DFT results

Formula  Case  Theory  Remark  Transition-state Bader charge of the reacting O atom [e]  Transition-state Bader charge of the reacting C atom [e]
non-crystalline HfO2 with 6.7 surface OH groups per square nanometer  reaction [C5H7O2]* + Hf(MeCp)2Me2 → Me* + [C5H7O2]Hf(MeCp)2Me* (Hf(MeCp)2Me2 = dimethylbis(methylcyclopentadienyl)hafnium) at a full inhibitor layer of acetylacetone (enol) (bound by Hacac + OH* → C5H7O2* + H2O; 3.3 per nm²), less one molecule per cell,, 1.19 nm² periodic slab model  r2SCAN+rVV10  an unconfirmed saddle; one patch of a glass that a learned potential made  -1.30  -0.56